DFT results

At the GGA-PBE level, ordered Hf<sub>0.5</sub>Zr<sub>0.5</sub>O<sub>2</sub> (Pmmn) (+0.5% uniaxial strain along [100]) shows a cell volume per atom of 11.4 A^3/atom.
According to MACE-MPA-0 (machine-learned potential), In<sub>3</sub>AlN<sub>2</sub>P<sub>2</sub> (P3m1) has a formation energy per atom of -0.15 eV/atom.